Computed values

When Cs3Pa2UAs6 (cesium protactinium uranium arsenide) (space group C2/m) is calculated with r²SCAN+rVV10, the total magnetic moment per atom is 0.00 μB per atom.
When Ba2YNpO6 (barium yttrium neptunium oxide) (space group C2/m) is calculated with r2SCAN meta-GGA, the total magnetic moment per atom is 0.00 μB per atom.
When Y3CrAl3Ge2 (space group P-62m) is calculated with r2SCAN meta-GGA, the total magnetic moment per atom is 0.00 μB per atom.
When CeLuCu2O2S2 (space group P4mm) is calculated with r2SCAN meta-GGA, the total magnetic moment per atom is 0.00 μB per atom.
We ran r²SCAN+U on CsIn2CrF6 (cesium indium chromium fluoride) (space group Pnnm) and found that its total magnetic moment per atom is 0.30 μB per atom.
We ran r2SCAN meta-GGA on CsBaZnF6 (cesium barium zinc fluoride) (space group Imma) and found that its total magnetic moment per atom is 0.00 μB per atom.
We ran r2SCAN meta-GGA on Ca2EuTaO6 (calcium europium tantalum oxide) (space group Pc) and found that its total magnetic moment per atom is 0.60 μB per atom.
We ran r2SCAN meta-GGA on SnV2O6 (tin vanadium oxide) (space group P-31m) and found that its total magnetic moment per atom is 0.22 μB per atom.
We ran r2SCAN meta-GGA on Na4Pu3WN8 (space group C2/m) and found that its total magnetic moment per atom is 0.62 μB per atom.
When Cr2PaTiO8 (chromium protactinium titanium oxide) (space group I-4m2) is calculated with r²SCAN+U, the total magnetic moment per atom is 0.42 μB per atom.
We ran r2SCAN meta-GGA on the Y-Sc-Ag compound YSc2Ag (space group Immm) and found that its total magnetic moment per atom is 0.00 μB per atom.
When SrFe5P3 (strontium iron phosphide) (space group Cmcm) is calculated with r2SCAN meta-GGA, the total magnetic moment per atom is 0.00 μB per atom.
When dhcp Pd is calculated with r2SCAN meta-GGA, the total magnetic moment per atom is 0.43 μB per atom.
We ran r2SCAN meta-GGA on the Mg-Mn-Zn compound MgMnZn4 (space group F-43m) and found that its total magnetic moment per atom is 0.00 μB per atom.
We ran r²SCAN+U on La4Ni3FeO12 (lanthanum nickel iron oxide) (space group P-1) and found that its total magnetic moment per atom is 0.40 μB per atom.
When VWP2 (vanadium tungsten phosphide) (space group Pmc2_1) is calculated with r2SCAN meta-GGA, the total magnetic moment per atom is 0.00 μB per atom.
When Ag2MnGeS4 (space group Pna2_1) is calculated with r2SCAN meta-GGA, the total magnetic moment per atom is 0.00 μB per atom.
We ran r²SCAN+U on RaCuSi2O6 (space group I4/mmm) and found that its total magnetic moment per atom is 0.00 μB per atom.
When the La-Mn-Ru compound LaMnRu (space group Imma) is calculated with r2SCAN meta-GGA, the total magnetic moment per atom is 0.00 μB per atom.
We ran r2SCAN meta-GGA on TlCr5Se8 (thallium chromium selenide) (space group C2/m) and found that its total magnetic moment per atom is 1.07 μB per atom.
We ran r2SCAN meta-GGA on the Sr-Rh-Ir compound Sr2Rh2Ir (space group Immm) and found that its total magnetic moment per atom is 0.00 μB per atom.
We ran r²SCAN+U on Zn3Fe8GaO16 (zinc iron gallium oxide) (space group Pm) and found that its total magnetic moment per atom is 0.04 μB per atom.
We ran r2SCAN meta-GGA on the V-Mn-Ga compound V6MnGa5 (space group Cmmm) and found that its total magnetic moment per atom is 0.00 μB per atom.
We ran r2SCAN meta-GGA on Ca2Sc2Sb2O (space group I4/mmm) and found that its total magnetic moment per atom is 0.00 μB per atom.
When BiIrO4 (bismuth iridium oxide) (space group C2/c) is calculated with r2SCAN meta-GGA, the total magnetic moment per atom is 0.00 μB per atom.
When CoCr3(PO4)4 (space group Pm) is calculated with r²SCAN+U, the total magnetic moment per atom is 0.21 μB per atom.
We ran r²SCAN+U+rVV10 on Sr2FeO3Br (space group P4/nmm) and found that its total magnetic moment per atom is 0.00 μB per atom.
We ran r2SCAN meta-GGA on Tl2CrNpO8 (thallium chromium neptunium oxide) (space group Cmmm) and found that its total magnetic moment per atom is 0.00 μB per atom.
We ran r²SCAN+U on CsYbCoO3 (space group Cmcm) and found that its total magnetic moment per atom is 0.00 μB per atom.
When CeYGa2Br2 (cerium yttrium gallium bromide) (space group P3m1) is calculated with r²SCAN+rVV10, the total magnetic moment per atom is 0.00 μB per atom.
We ran r2SCAN meta-GGA on Y3CSe (space group C2/c) and found that its total magnetic moment per atom is 0.04 μB per atom.
We ran r2SCAN meta-GGA on Ce3AsS5Cl2 (space group Cc) and found that its total magnetic moment per atom is 0.27 μB per atom.